Computed values

crystal, symmetry, case, theory, computed bandgap energy [eV], lab value
BiSbSe2Te, -, sheet, HSE06, 1.30, -
InGaS2, -, sheet, HSE06@PBE, 2.84, -
ordered GaSe₀.₅S₀.₅, -, "two-dimensional (2D) nanosheet, two layers, turned 180°, S over Se", HSE06@PBE, 2.66, -
Mn₂Cu₂Cd₂AlIn, P4mm, 1 + 1 superlattice, r2SCAN, 0.00, -
tetragonal perovskite barium titanium oxide, -, -, PBE, 1.87, band gap 3.3 eV (n-type)
Bi₂SeTe₂, -, two-dimensional (2D) nanosheet, HSEsol, 1.50, -
AlInGa2Sb4, P222, 1 + 1 superlattice, r2SCAN, 0.00, -
ZnCdC2O6, R32, 2 + 2 superlattice, rVV10, 3.14, -
AlGaPAs, P4̄m2, 4 + 4 superlattice, HSE06@PBE, 1.77, -
CsSc₂CAs, P4mm, -, RPBE, 0.85, -
SnPbSSe, P3m1, 2 + 2 superlattice, vdW-DF-cx, 0.00, -
Cd₂MgZnS₂Se₂, P3m1, 2 + 2 superlattice, PBE0@PBE, 3.08, -